## C3 Mo1 Ta1 Ti2 in No. 2, P-1 configuration, 60% heteroatomic pairs
PET-MAD-S 1.6 (machine-learned potential) results
energy relative to the P-1 order with 80% unlike pairs: -5.484 meV/atom